DFT results

formula  space group  theory  mean O–neighbor distance (2 nearest neighbors) [Å]  mean S–neighbor distance (2 nearest neighbors) [Å]
Ba2Ir2S3O  Pm  DFT-r2SCAN  2.048  2.336